Calculated properties

Li4Sn3GeN4O4 in No. 1 by PBE+D3 (remark: doubtful: it includes the strain energy of another functional's geometry) -> E_mix (ref. LiSnNO and LiGeNO, both Pca21) 5.116 meV/atom